Calculated properties

## HfO2 on InGaZnO4 (both amorphous), model's 13 Zn atoms bonded to four O in the amorphous InGaZnO4 in a stack
PBEsol on HSE06 geometries results
remark: atoms' shifts narrowly missed their lab check; one small model of the interface
mean Zn 2p chemical shift (initial state) from the average binding energy in the bulk-like region of the amorphous InGaZnO4: -0.10 eV
lower end of the range of initial-state Zn 2p binding energy shifts from the average line inside the amorphous InGaZnO4: -0.72 eV
highest initial-state contribution to the zinc 2p binding-energy shift relative to the mean line inside the a-InGaZnO4: 0.57 eV

## HfO2 on InGaZn4O7 (both amorphous), model's 8 Zn atoms bonded to five O in the amorphous InGaZn4O7 in a stack
PBEsol on HSE06 geometries results
remark: atoms' shifts narrowly missed their lab check; one small model of the interface
mean Zn 2p chemical shift (initial state) from the average binding energy in the bulk-like region of the amorphous InGaZn4O7: -0.28 eV
lower end of the range of initial-state Zn 2p binding energy shifts from the average line inside the amorphous InGaZn4O7: -0.58 eV
highest initial-state contribution to the zinc 2p binding-energy shift relative to the mean line inside the a-InGaZn4O7: 0.05 eV

## amorphous Al2O3 on amorphous InGa3Zn2O8, model's 17 Zn atoms bonded to four O in the amorphous InGa3Zn2O8 in a stack
PBEsol on HSE06 geometries results
remark: atoms' shifts narrowly missed their lab check; one small model of the interface
mean Zn 2p chemical shift (initial state) from the average binding energy in the bulk-like region of the amorphous InGa3Zn2O8: -0.05 eV
lower end of the range of initial-state Zn 2p binding energy shifts from the average line inside the amorphous InGa3Zn2O8: -0.69 eV
highest initial-state contribution to the zinc 2p binding-energy shift relative to the mean line inside the a-InGa3Zn2O8: 0.47 eV